Calculated properties

Task: estimate the r2SCAN+rVV10 result for the (001) facet of K2Hf3Pd9As3P4 in P21/m, monoclinic.
Answer: surface energy γ 0.91 J/m^2

Task: estimate the r2SCAN result for Y3C4 in P4/mnc, tetragonal.
Answer: net magnetic moment μ 0.00 μB per atom

Task: estimate the r2SCAN result for the (110) facet of Co3Si in Cmcm, orthorhombic.
Answer: work function φ 4.38 eV

Q: What does r2SCAN give for the (113) facet of Fe2Co3Pd6Sn in P4/mmm, tetragonal?
A: The surface energy γ is 1.84 J/m^2.

Task: estimate the derived from HSE06, and from the study of a defect (r2SCAN, against HSE06's band edges) result for interstitial H in α-quartz SiO2 in P3121.
Answer: H⁺ formation energy at the hydrogen donor level 3.05 eV

Task: estimate the r2SCAN result for Ni2GaSb in Cmcm.
Answer: formation energy from the elements -0.28 eV atom⁻¹

Q: What does r2SCAN give for ThSn2O6 in C2/m, monoclinic?
A: The formation energy from the elements is -2.56 eV atom⁻¹.

Task: estimate the r2SCAN result for Zn3AlAsSe3 in C2221, orthorhombic.
Answer: crystallographic density Dx 4.88 g/cm3, decomposition energy (negative if stable) 10 meV atom⁻¹ and crystal binding energy relative to isolated atoms 3.09 eV atom⁻¹

Q: What does r2SCAN give for NaLiHfZr3N6 in P3112, trigonal?
A: The V/N is 12.0 Å³ per atom.

Q: What does G0W0 from r2SCAN (with r2SCAN's spin-orbit coupling added) give for YVO4 in I41/amd?
A: The calculated G0W0+SOC direct band gap is 5.20 eV and the calculated G₀W₀+SOC gap difference Eg(direct) − Eg(fundamental) is 0.00 eV.

Task: estimate the r2SCAN result for double half-Heusler Ti2FeNiSb2 in I-42d, tetragonal.
Answer: V/N 16.9 Å³ per atom

Task: estimate the r2SCAN result for Sc2TiTa2Si4 in Pnma, orthorhombic.
Answer: average vacancy-set energy 2.65 eV

Q: What does r2SCAN+rVV10 give for Er10ZrCoNi7Bi11 in P1, triclinic?
A: The decomposition energy (negative if stable) is 32 meV atom⁻¹.

Task: estimate the r2SCAN result for Hf4ZrNi15 in P4/mmm, tetragonal.
Answer: net magnetic moment μ 0.00 μB per atom

Q: What does r2SCAN give for rock-salt LaS in Fm-3m?
A: The crystallographic density Dx is 5.56 g/cm3, the crystal binding energy relative to isolated atoms is 5.88 eV atom⁻¹ and the total DOS at the Fermi energy is 0.586 per eV per atom.
Measurements on it find a density of 5.61 g/cm³ (x-ray) and a cohesive energy of 281.16 kcal/mol, or 6.0961 eV per atom.

Task: estimate the r2SCAN+rVV10 result for the (001) facet of HgZn2BeTe4 in P-42m, tetragonal.
Answer: surface energy γ 0.51 J/m^2

Q: What does HSE06 give for a neutral O monovacancy in gadolinium pyrogermanate in C2/m, monoclinic?
A: The net moment change per monovacancy (ΔM_vac) is 0.00 μB.

Q: What does r2SCAN+rVV10 give for a neutral W monovacancy in Sn2W8Se13S16 in P-1, triclinic?
A: The net moment change per monovacancy (ΔM_vac) is 0.00 μB.

Q: What does PBEsol give for alpha-lanthanum metaborate?
A: The calculated band gap Eg is 4.86 eV.

Task: estimate the r2SCAN result for Cs2SnS3 in C2/c, monoclinic.
Answer: calculated band gap Eg 2.35 eV

Task: estimate the r2SCAN result for Ta2S3 in P63/mmc.
Answer: crystallographic density Dx 8.28 g/cm3, decomposition energy (negative if stable) -4 meV atom⁻¹, crystal binding energy relative to isolated atoms 6.17 eV atom⁻¹ and total DOS at the Fermi energy 0.19 per eV per atom

Q: What does r2SCAN give for Fe2Ga in Pnma, orthorhombic?
A: The V/N is 12.5 Å³ per atom.

Q: What does r2SCAN give for the (10-11) facet of Ba4Zn4Ge19 in R3c, rhombohedral?
A: The surface energy γ is 0.72 J/m^2.

Q: What does r2SCAN+U give for BaFeO2 in P42/mmc?
A: The formation energy from the elements is -2.23 eV atom⁻¹.

Task: estimate the r2SCAN result for Zr3O in P321.
Answer: formation energy from the elements -1.44 eV atom⁻¹

Task: estimate the r2SCAN result for magnesium selenite in C2/c, monoclinic.
Answer: shear modulus G 31 GPa and elastic modulus 77 GPa

Q: What does r2SCAN give for the (0001) surface of RbZr2S3 in P-3m1?
A: The surface energy γ is 0.47 J/m^2.

Q: What does HSE06 give for Li2Ba2SrCaSi2N6 in C2/c, monoclinic?
A: The calculated band gap Eg is 2.72 eV.

Q: What does HSE06 give for CaHf2SnS6 in C2/m?
A: The calculated smallest direct gap is 2.18 eV.

Task: estimate the r2SCAN result for an interstitial Cu atom in Mg2ZrSn2Se8 in P212121, orthorhombic.
Answer: effective volume of one added copper atom 6.6 Å3 and net cell magnetic moment change ΔM for one added Cu atom 0.00 μB

Q: What does HSE06 give for KAgSe in P4/nmm, tetragonal?
A: The calculated band gap Eg is 1.43 eV.

Q: What does r2SCAN give for Y3Hf4N8 in R-3m?
A: The net magnetic moment μ is 0.00 μB per atom.